HfZrO4 [Pc], N on O's site next to a vacancy of O, an ordered alloy / HSE06 (remark: a level of N_O–v_O may be missing) / net spin moment (charge +3): 0 μB / net spin moment (charge +1): 0 μB / net spin moment (charge 0): 1 μB / net spin moment (charge -1): 0 μB / net spin moment (charge -2): 1 μB / net spin moment (charge -3): 0 μB